Calculated properties

A C atom (in C10H9Co2O4; bonded to 3 H and C; one of 3 alike) of reacted dicobalt hexacarbonyl tert-butylacetylene (split into C10H9Co2O4 (on Ir), 2 × CO (on Ir) and H (on Ir)) on clean Ir(111) (at a coverage of 0.63/nm²) was studied in r2SCAN on r2SCAN+rVV10 geometries (remark: other products may be lower; a charge-transfer final state, so the main line may lie higher), where its final-state partial charge on C from Bader analysis, including the charge of the core hole equals -1.08 e and its number of electrons gained by the adsorbate on core-hole formation from Bader analysis, which overestimates the charge transfer equals 0.64.